Compound	Symmetry	System	Theory	Surface energy σ [J m-2]
HfZr3O	Pm-3m	(100) surface	r2SCAN meta-GGA	1.64
AlScMgO4 (001)	P2/m, No. 10	-	r2SCAN+rVV10	0.77
ScKSe4 (111)	P4/nbm, No. 125	-	r2SCAN+rVV10	0.50
Cd5SeS4 (100)	Cmc21, No. 36	-	r2SCAN+rVV10	0.50